DFT results

* amorphous SiO2 with 4.1 F per nm², C atom (bonded to H and 2 N) of intact adsorbed imidazole, coverage 0.69 per nm²: HSE06 ΔSCF on r2SCAN+rVV10 geometries (remark: its lab check passed, but had no case like this; one small patch, and a learned potential made the glass; the surface is metastable, as it has a lower form) C 1s binding energy (referenced to the vacuum level of the adsorbate-free surface, calibrated to one measured line) 293.48 eV